Calculated properties

Formula & Symmetry & Theory & Formation energy from the elements [eV atom⁻¹] \\
\hline
V2SiO4 & Fd-3m & PBE & -1.99 \\
Cu3Au-type Sc$_3$In & - & PBE & -0.29 \\
VPdGa intermetallic & F$\bar{4}$3m, #216 & r2SCAN & -0.17 \\
potassium vanadium molybdenum oxide KVMoO$_6$ & Pnma, #62 & r2SCAN & -2.35 \\